We ran DFT-r2SCAN on Li-doped Σ5 (310)[001] symmetric tilt grain boundary of bcc Mo (replacing Mo at the most open boundary site, coverage of one solute atom per 0.78 nm²) (remark: this method missed its lab check) and found that its solute binding energy relative to a substitutional site in bulk Mo, negative if bound is -0.17 eV.